Calculated properties

Y3O (P6322), neutral Y vacancy defect, simulation box of 24 atoms by HISS => DOS near EF (about ±0.4 eV) 0.855 states/eV per atom
ZnCuIrY3Mg3 (P3) by MS-B86bl => DOS near EF (about ±0.4 eV) 0.770 states/eV per atom
Ir6WNb (P-6m2) by HSE06 hybrid DFT => DOS near EF (about ±0.4 eV) 0.354 states/eV per atom
Y25Sb5Se19Cl (C2) by DFT (PBEsol) => DOS near EF (about ±0.4 eV) 0.483 states/eV per atom